Simulation summary

We ran PBE+U on RuVCa3O7 [I4mm] and found that its highest spin moment of any atom is 0.970 μ_B.

When TlNaNiF4 [I4mm] is calculated with r²SCAN, the highest spin moment of any atom is 1.768 μ_B.

We ran PBE+U on Cr2CaF8 [I422] and found that its highest spin moment of any atom is 2.960 μ_B.

When Sn2VS6 [P-3m1] (pressure: 3 GPa) is calculated with HSEsol, the highest spin moment of any atom is 1.282 μ_B.